Calculations on Ta₃Pt (Pm3̄n) with r2SCAN meta-GGA yield an absorption of a small sphere in water (400 to 700 nm) of 9.4 μm²/μm³ and an absorption of a small sphere in water (700 to 1350 nm) of 3.3 μm²/μm³. Calculations on SrFePuO5 (C2/c) with HSE06 hybrid DFT yield a sizes of the largest moments within atomic spheres (Fe) of 3.79 μB, a sizes of the largest moments within atomic spheres (Pu) of 2.84 μB and a sizes of the largest moments within atomic spheres (O) of 0.17 μB. Calculations on TaCuGa (Amm2) with r2SCAN meta-GGA yield a unscreened plasma energy of free electrons of 2.58 eV, a least unscreened plasma energy over polarisations of 2.06 eV, a lowest plasmon of 17.87 eV, a plasmonic quality −ε1/ε2 at 633 nm of 0.14, a sunlight absorbed by an opaque piece of 42 % and a daylight through a 10 nm film of 25 %. With r2SCAN+rVV10, we obtain for Rb₃PrBi₂Se₆ (C2/m) a nearest neighbours (Bi–Se) of 2.97 Å, a nearest neighbours (Pr–Se) of 3.00 Å and a nearest neighbours (Rb–Se) of 3.40 Å. With r2SCAN+rVV10, we obtain for Cs₂TlYCl₆ (P2₁/c) an energy above hull of 16 meV/atom, a cohesive energy of 3.93 eV/atom, a density of 3.71 g/cm³ and a formation energy with spin-orbit coupling of -2.296 eV/atom. Calculations on NaSbP2S6 (P21/c) with HSE06 hybrid DFT yield a computed least direct gap of 2.91 eV, a computed band gap with spin-orbit coupling of 2.74 eV and a computed least direct gap with spin-orbit coupling of 2.85 eV. With r2SCAN+rVV10, we obtain for InTi4Te8 (R-3m) an elastic constant (C11) of 74.2 GPa, an elastic constant (C12) of 14.5 GPa, an elastic constant (C13) of 11.7 GPa, an elastic constant (C33) of 27.3 GPa, an elastic constant (C44) of 17.0 GPa and an elastic constant (C14) of -6.5 GPa. Calculations on BaSrCoO₄ (P2₁/m) with r2SCAN+U yield an elastic constant (C46) of -7.6 GPa.